First-principles data

r²SCAN predicts that a (100) slab of PVZr in Pnma, orthorhombic (6.6 Å film) has a D(E) averaged from about 0.2 eV below to about 0.2 eV above EF of 0.658 states/eV per atom. PBE predicts that Pt2GeSi in Pmn21 has a D(E) averaged from about 0.2 eV below to about 0.2 eV above EF of 0.235 states/eV per atom. PBE predicts that bcc Fe has a D(E) averaged from about 0.2 eV below to about 0.2 eV above EF of 0.944 states/eV per atom, a Fermi-surface average of vF of 4.140 10⁵ m/s, a spin polarization near the Fermi level of 45.66 % and a maximum site-projected spin moment of 2.115 Bohr magnetons. In experiments on it, the ordered moment is 2.2 μB (bcc, for Fe, 0 K, neutron diffraction). LDA predicts that a (11-20) slab of FeNiPt in P3m1, trigonal (5.3 Å film) has a D(E) averaged from about 0.2 eV below to about 0.2 eV above EF of 1.157 states/eV per atom, a spin polarization near the Fermi level of -63.74 % and a maximum site-projected spin moment of 3.081 Bohr magnetons. r²SCAN gives a (11-20) slab of AgCu in R-3m, rhombohedral (8.3 Å film) a D(E) averaged from about 0.2 eV below to about 0.2 eV above EF of 0.312 states/eV per atom. LDA predicts that a (10-10) slab of ω-Ti (16.7 Å film) has a D(E) averaged from about 0.2 eV below to about 0.2 eV above EF of 1.237 states/eV per atom. LDA gives the (110) surface of Ni in Fm-3m (9.9 Å film) a D(E) averaged from about 0.2 eV below to about 0.2 eV above EF of 1.912 states/eV per atom, a spin polarization near the Fermi level of -82.15 % and a maximum site-projected spin moment of 0.760 Bohr magnetons. PBEsol gives Co3Fe3NiPd2 in P31m, trigonal (remark: doubtful) a D(E) averaged from about 0.2 eV below to about 0.2 eV above EF of 1.217 states/eV per atom.